{"compound": "WS2", "system": "sheet, +2% biaxial strain in its plane", "method": "PBE", "energy relative to the unstrained cell [meV/atom]": 10.38, "mean in-plane stress, positive in tension [N/m]": 2.613}
{"compound": "SnGe", "space_group": "P63mc", "system": "at 6 GPa", "method": "HSEsol", "remark": "doubtful: the step to a band edge, which was taken from another method's bands, may not hold here", "calculated band gap [eV]": 0.00}
{"compound": "Ga5BN6", "space_group": "R3", "method": "GFN1-xTB (tight binding)", "shear modulus (Hill average) [GPa]": 63.56, "Young's modulus (Hill average) [GPa]": 162.0, "elastic constant C11 [GPa]": 211.5, "elastic constant C12 [GPa]": 78.31, "elastic constant C13 [GPa]": 65.74, "elastic constant C33 [GPa]": 236.5}
{"compound": "Zn3S2Se", "space_group": "P3m1", "method": "HSE06@PBE", "calculated smallest direct gap [eV]": 2.594}
{"compound": "Zn2SSe", "space_group": "P3m1", "method": "r2SCAN", "mean electron mass [m_e]": 0.16}
{"compound": "NaAgO", "space_group": "P42/mmc", "method": "PBE+D3(BJ)", "remark": "doubtful: it includes the strain energy of another functional's geometry", "energy relative to the F-43m order [meV/atom]": -13.47}
{"compound": "BaCaSb4", "space_group": "Pm", "system": "+1.6% biaxial strain in the (001) plane, other dimensions held", "method": "PBEsol", "energy relative to the unstrained cell [meV/atom]": 4.165, "mean in-plane stress, positive in tension [GPa]": 1.302}
{"compound": "RbGeI3", "space_group": "Pm-3m", "method": "r2SCAN", "calculated band gap [eV]": 0.57}
{"compound": "CsAg2In2As3", "space_group": "P-4m2", "system": "(001) plane strained biaxially by +1.5%", "method": "PBEsol", "lowest optical phonon at the zone centre (negative if imaginary) [cm⁻¹]": -87.79}
{"compound": "Zr2S3Se", "system": "nanosheet", "method": "LAK", "calculated band gap [eV]": 1.47}
{"compound": "2H-WSe2", "system": "+1% (0001) biaxial strain, out-of-plane dimension fixed", "experimental value": "unstrained WSe2 (P63/mmc): refractive index = 4.5", "method": "LDA", "lowest optical phonon at the zone centre (negative if imaginary) [cm⁻¹]": 23.37, "mean electronic relative permittivity": 12.87, "long-wavelength refractive index (mean over directions)": 3.588}
{"compound": "LiO3Cl", "space_group": "Pnma", "method": "PBEsol", "remark": "doubtful", "volume [Å³/atom]": 11.9}